Pt2In3 (P-3m1), Pb substituting for In (6-fold site), 1 in 18 by r2SCAN+SOC (remark: doubtful: it includes the strain energy of another functional's geometry) -> substitutional energy 1.38 eV